compound & space group & case & theory & remark & result \\
\hline
stannite Cu$_2$CdSiTe$_4$ & - & In-on-Cd substitution ($\mathrm{In_{Cd}}$) & r2SCAN+rVV10 with HSE06 band edges & - & FWHM at room temperature of the luminescence from hole capture by a centre of charge 0 0.26 eV \\
russellite bismuth tungstate & - & Pb-on-Bi substitution ($\mathrm{Pb_{Bi}}$), site 4a: 0.02 0.08 0 & r2SCAN with HSE06 band edges & - & emission FWHM at room temperature for electron capture in charge state 0 0.60 eV \\
ferroelectric orthorhombic zirconia & - & Fe in an interstitial position ($\mathrm{Fe_{i}}$) & r2SCAN with HSE06 band edges & further charges may be stable & emission FWHM at room temperature for electron capture in charge state +3 0.61 eV \\
arsenic pentoxide & P4$_1$2$_1$2 & C-on-O substitution ($\mathrm{C_{O}}$), Wyckoff site 8b, x = 0.02, y = 0.76, z = 0.67 & r2SCAN with HSE06 band edges & further charges may be stable & FWHM at room temperature of the luminescence from hole capture by a centre of charge -2 0.57 eV \\
AgAlSiSe$_4$ & I$\bar{4}$ & missing Si atom ($\mathrm{V_{Si}}$) & r2SCAN+rVV10 with HSE06 band edges & further charges may be stable & emission FWHM at room temperature for electron capture in charge state 0 0.52 eV \\
Cd$_2$SnGeP$_4$ & I$\bar{4}$ & missing P atom ($\mathrm{V_{P}}$) & r2SCAN with HSE06 band edges & - & emission FWHM at room temperature for electron capture in charge state +1 0.28 eV \\
chalcopyrite GaAlN$_2$ & - & Mn-on-Ga substitution ($\mathrm{Mn_{Ga}}$) & r2SCAN with HSE06 band edges & - & FWHM at room temperature of the luminescence from hole capture by a centre of charge -1 0.52 eV \\
magnesium orthotellurate & R3 & N-on-O substitution ($\mathrm{N_{O}}$), Wyckoff site 9b, x = 0.04, y = 0.7, z = 0.77 & r2SCAN with HSE06 band edges & - & FWHM at room temperature of the luminescence from hole capture by a centre of charge -1 0.69 eV \\